Computed values

| compound | system | theory | remark | result |
|---|---|---|---|---|
| gaseous Ga(NEt2) | name: (diethylamido)gallium | r2SCAN-D4//ωB97X-D3(BJ) | this method's mean absolute error is over its lab check's limit | vertical ionization potential 7.63 eV |
| gaseous Cu(C2H4) | name: (ethylene)copper | ωB97M-V//ωB97X-D3(BJ) | not checked against measurements | vertical ionization potential 6.20 eV; adiabatic ionisation energy 5.81 eV; vertical electron affinity 0.36 eV; EA (adiabatic, anion made up of loosely associated fragments) 0.98 eV; vertical detachment energy of the anion (weakly bound fragments) 1.19 eV |
| gaseous Mo(CO)(NH3) | name: ammine(carbonyl)molybdenum | PBE0-D3(BJ)//ωB97X-D3(BJ) | not checked against measurements | vertical ionization potential 5.77 eV; adiabatic ionisation energy 5.51 eV; vertical electron affinity 0.51 eV; adiabatic EA 0.55 eV; anion VDE 0.54 eV |
| gaseous PFBr2 | name: dibromofluorophosphine | PBE0-D3(BJ)//ωB97X-D3(BJ) | - | vertical ionization potential 10.14 eV |